Simulation summary

With DFT-HSE06, we obtain for the O₂ interstitial in amorphous InGaZnO₄ with a low mass density of 5.53 g cm⁻³ (at a site beside a void where it rests at charge 0 as a triplet O2 molecule, with O bonded to no metal, and O bonded to no metal, Fermi level at the conduction band minimum, against O2 gas) (remark: a learned potential made the glass; not checked against measurements, and a related check on crystals missed; without dispersion; one site in one model) an energy of formation for charge state -1 of -0.59 eV.

With transition-state theory on r2SCAN+rVV10, we obtain for one triplet O2 molecule in amorphous SiO2 of low density (at one cell's bottleneck, centred 3.19 Å from the nearest atom of the undisturbed glass, closest contact O to O 3.19 Å) (remark: not checked against measurements; the glass is a bond-switching model; the search can miss sites where the gas takes an electron or reacts; what the saddle joins is unconfirmed; the top is approximate, as no saddle converged; uncertain by an order of magnitude or more; a real film may be far more permeable) a log10 of that cell's dilute-gas permeability in mol/(m s Pa) at 25 °C of -10.8, a log10 of that cell's dilute-gas permeability in mol/(m s Pa) at 200 °C of -11.5, a log10 of that cell's dilute-gas permeability in mol/(m s Pa) at 400 °C of -11.8 and a log10 of that cell's dilute-gas permeability in mol/(m s Pa) at 900 °C of -11.9.